transition-state theory on CCSD(T)//PBE0-D3(BJ) predicts that the gas-phase reaction SiH3(NiPr2) + H2O → SiH2(NiPr2)(OH) + H2 (remark: not checked against measurements; the barrier from the reactants' complex may be much higher) has a log10 of the rate per molecule in s⁻¹ under 100 Pa of the co-reactant (200 °C) of -14.0, a log10 of the rate per molecule in s⁻¹ under 100 Pa of the co-reactant (300 °C) of -11.3 and a log10 of the rate per molecule in s⁻¹ under 100 Pa of the co-reactant (400 °C) of -9.4.

r²SCAN+rVV10//rev-vdW-DF2 predicts that CH3CCH on the γ-TiAl(110) surface terminated by Al (remark: the same calculation in rev-vdW-DF2 missed its lab check; the slab's lower magnetic state isn't used) has an adsorption energy (negative if bound) of -2.64 eV and a formation energy (against CH4(g) and H2(g)) of 2.67 eV.

rev-vdW-DF2//r²SCAN+rVV10 gives the reaction H* + H* → H2(g) (recombinative desorption) at the two atoms of one dimer (Si-H and Si-H) on otherwise clean Ge(001)-2×1, with its top layer of Si (2.56 nm² cell) (remark: r2SCAN+rVV10 missed its lab check on barriers) an activation barrier of 2.27 eV and a reverse barrier (from the adsorbed products) of 0.56 eV.

ωB97M-V/SMD//B3LYP-D4 predicts that the first transition state in the aqueous oxidation of the Si-Si bond of SiH(OSiH3)(SiH3)-SiH3 (a cluster model of silicon's native oxide) by HO2⁻ (3 further explicit waters, etchant at 1 mol/L, multistep oxidation; at this point: Si-O forms) has a Si-Si Wiberg bond order (bond to the leaving group) of 0.96, an intrinsic atomic orbital charge on the central Si of 0.67 e, an intrinsic atomic orbital charge on the leaving Si of 0.37 e and a Si-O Wiberg bond order (forming bond) of 0.10.

transition-state theory on HSE06-D3(BJ)//r²SCAN+rVV10 predicts that the reaction Si-H* + Si(nPr)(OMe)3 → Si-OMe* + SiH(nPr)(OMe)2 (Si(nPr)(OMe)3 = trimethoxy(propyl)silane) on Si(100)-(2×1) with two H per dimer, one on each dimer atom (1.18 nm² cell, gas at 10 Pa) (remark: r2SCAN+rVV10 missed its lab check on sticking probabilities) has a log10 of the net rate per site in s⁻¹, ignoring competing reactions (150 °C) of -13.0, a log10 of the net rate per site in s⁻¹, ignoring competing reactions (250 °C) of -11.3, a log10 of the net rate per site in s⁻¹, ignoring competing reactions (350 °C) of -10.2 and a log10 of the net rate per site in s⁻¹, ignoring competing reactions (450 °C) of -9.3.

r²SCAN predicts that a Zn atom (bonded to 4 O; 2.68 Å from the defect) at interstitial H (charge -1; as a hydroxyl; nearest metals Zn at 2.4 Å, Zn at 2.5 Å, Zn at 2.7 Å, In at 3.2 Å and Ga at 3.3 Å) in low-density a-InGaZnO4 model with ρ = 5.53 g·cm⁻³ (remark: such values missed their lab check; a learned potential made the glass; it may ionize in a larger cell; metals trap two of the electrons, and in HSE06 such forms are almost never as stable as charge +1; includes a lasting rearrangement of the glass) has a quadrupole coupling C_Q of ⁶⁷Zn of -12.0 MHz and a field-gradient asymmetry η of 0.74.

LAK on r²SCAN geometries predicts that an O atom (neighbours Zn at 2.00 Å (which has 4 O), In at 2.11 Å (5 O), In at 2.17 Å (5 O), In at 2.26 Å (4 O); 2.55 Å from the defect) at an O vacancy holding one H (charge 0; as H on metal; the missing O was bonded to 2 In and 2 Zn; nearest metals In at 1.8 Å, In at 2.0 Å, In at 2.5 Å, Zn at 2.5 Å and Zn at 2.8 Å) in amorphous In-Ga-Zn oxide (In:Ga:Zn = 5:1:6) (remark: not checked against measurements; a learned potential made the glass; it may ionize in a larger cell; this form is never the stable one in HSE06) has an isotropic ¹⁷O hyperfine coupling of -42.3 MHz, a principal ¹⁷O hyperfine value (smallest in size) of -34.0 MHz, a principal ¹⁷O hyperfine value (middle in size) of -34.1 MHz and a principal ¹⁷O hyperfine value (largest in size) of -58.8 MHz.

transition-state theory on r²SCAN+rVV10 gives the reaction O-H* + AlEt3 → O-AlEt2* + C2H6 (first ligand exchange) on hydroxylated monoclinic HfO2(-111), with 2.3 terminal OH and 2.3 bridging OH per nm² (1.31 nm² cell) (remark: this method missed its lab check on barriers; other bonds change too) a log10 of the rate constant of crossing the barrier in s⁻¹ (from the adsorbed state, 100 °C) of 7.5, a log10 of the rate constant of crossing the barrier in s⁻¹ (from the adsorbed state, 200 °C) of 8.5, a log10 of the rate constant of crossing the barrier in s⁻¹ (from the adsorbed state, 300 °C) of 9.2 and a log10 of the rate constant of crossing the barrier in s⁻¹ (from the adsorbed state, 400 °C) of 9.7.